Calculated properties

crystal & symmetry & system & method & remark & result \\
\hline
orthorhombic Mn$_{3}$Sn$_{2}$ & Pnma, no. 62 & biaxial ε$_{∥}$ = -0.75%, (001) plane & HSE06 & doubtful & total energy per atom referenced to zero strain 0.921 meV atom⁻¹; mean in-plane normal stress in the tension-positive convention -0.882 GPa \\
ordered As$_{2}$S$_{1.5}$Te$_{1.5}$ & - & 2D form, biaxial in-plane strain ε = -3% & MACE-MPA-0 (machine-learned potential) & - & total energy per atom referenced to zero strain 8.623 meV atom⁻¹; average in-plane stress (tensile positive) -1.184 N/m \\
Sr2LaTaO6 & C2/m & -1% biaxial strain in the (001) plane & MACE-MPA-0 (machine-learned potential) & - & total energy per atom referenced to zero strain 1.622 meV atom⁻¹; mean in-plane normal stress in the tension-positive convention -1.671 GPa \\
rhombohedral In$_{4}$Al$_{3}$NAs$_{6}$ & R3m, no. 160 & biaxial ε$_{∥}$ = +3%, (0001) plane & GGA-PBEsol & - & total energy per atom referenced to zero strain 17.01 meV atom⁻¹; mean in-plane normal stress in the tension-positive convention 3.681 GPa \\